Computed values

At the r2SCAN+rVV10 level, the reaction NH3(g) → NH2* + H* (dissociative adsorption) at the two atoms of one dimer (bare Si and bare Si) on otherwise H-saturated Si(001)(2×1) (surface cell area 2.36 nm²) (remark: this method missed its lab check on barriers) shows an activation barrier (from the adsorbed state) of 0.79 eV, a transition-state energy (relative to the separated reactants) of -0.62 eV and a reverse barrier of 1.83 eV.
At the HSE06-D3(BJ)//r2SCAN+rVV10 level, the reaction WF6 → WF5* + F* (opening one of the surface's Si-O bonds) on methylated amorphous SiO2 (a model of SiOCH), with 2.8 Si-CH3 and 1.4 OH per nm² (1.45 nm² cell) (remark: r2SCAN+rVV10 missed its lab check on barriers; one patch of a glass that a learned potential made; the slab may have a lower form) shows an activation barrier (from the adsorbed state) of 1.12 eV and a transition-state energy (relative to the separated reactants) of 0.55 eV.
According to RPBE//r2SCAN+rVV10, the etch step (*N)2SiF2 + HCOOH(g) → (*N)SiF2(OCHO) + *NH (HCOOH breaking the Si-N back bond; once the site has reacted with 1 HF; the site also has a dative bond to *NH2) on β-Si3N4(0001) with a mixed termination of 6.0 NH2 nm⁻² and 6.0 NH nm⁻² (1.50 nm² supercell) (remark: r2SCAN+rVV10 missed its lab check on barriers) has an activation barrier (from the adsorbed state) of 4.29 eV and a transition-state energy (relative to the separated reactants) of 4.07 eV.
According to HSE06-D3(BJ)//r2SCAN+rVV10, the ligand transfer F* + AlCl2(CH3) → Cl* + AlFCl(CH3), which hands Cl to a top Hf atom (originally bonded to 5 F and 1 O) on amorphous-phase HfO2, θ(F) = 6.7 nm⁻² (surface unit cell of 1.19 nm²) (remark: r2SCAN+rVV10 missed its lab check on barriers; a higher saddle may lie on the way; one patch of a glass that a learned potential made; the surface is metastable, as it has a lower form) has an activation barrier (from the adsorbed state) of 0.66 eV, a transition-state energy (relative to the separated reactants) of -1.64 eV, a reverse barrier (from the adsorbed products) of 0.47 eV and an overall barrier (largest rise from any state to a later one, desorption included) of 2.27 eV.
At the RPBE//r2SCAN+rVV10 level, the reaction SiH4(g) + H* → SiH3* + H2(g) (exchange with a surface group; the two bonds swap partners) at a surface Ge atom next to Si on H-covered Si(001)-2×1 (2.36 nm² cell) (remark: not checked against measurements) shows an activation barrier (from the adsorbed state) of 2.44 eV, a transition-state energy (relative to the separated reactants) of 2.63 eV, a reverse barrier (from the adsorbed products) of 2.69 eV and an overall barrier (largest rise from any state to a later one, desorption included) of 2.63 eV.
At the RPBE//r2SCAN+rVV10 level, the etch step CF4(g) → CF2 (on 1 O) + 2 F (each on 1 Ti) (CF4 breaking its C-F bond) on pristine tetragonal SrTiO3(001) with TiO2 termination (surface unit cell of 1.21 nm²) (remark: not checked against measurements) shows an activation barrier (from the adsorbed state) of 2.42 eV, a transition-state energy (relative to the separated reactants) of 2.61 eV, a reverse barrier of 3.87 eV and an overall barrier (largest rise from any state to a later one) of 2.61 eV.
At the HSE06-D3(BJ)//r2SCAN+rVV10 level, the ligand transfer F* + Zn(CH3)2 → CH3* + ZnF(CH3), which hands CH3 to a top Al atom (originally bonded to 3 O and 3 F) on fluorinated α-Al2O3(0001), with 15.3 F per nm² (1.37 nm² cell) (remark: r2SCAN+rVV10 missed its lab check on barriers; a surface atom is also pulled from its site) shows an activation barrier (from the adsorbed state) of 1.90 eV, a transition-state energy (relative to the separated reactants) of 1.53 eV and a reverse barrier (from the adsorbed products) of 0.36 eV.
According to HSE06-D3(BJ)//r2SCAN+rVV10, the reaction Hf(NMe2)4 → Hf(NMe2)3* + NMe2* (Hf(NMe2)4 = tetrakis(dimethylamido)hafnium) on m-ZrO2(-111) hydroxylated with 4.5 bridging OH nm⁻² (1.33 nm² surface unit cell) (remark: r2SCAN+rVV10 missed its lab check on barriers; includes a rearrangement of the surface) has an activation barrier (from the adsorbed state) of 1.32 eV.
According to HSE06-D3(BJ)//r2SCAN+rVV10 with a ωB97M-V cluster correction, the reaction H* + H* → H2(g) (recombinative desorption) at the two atoms of one dimer (Si-H and Si-H) on H-covered Si(001)-2×1, with one C atom just under the site (2.36 nm² cell) (remark: r2SCAN+rVV10 missed its lab check on barriers) has an activation barrier of 2.84 eV and a reverse barrier (from the adsorbed products) of 0.58 eV.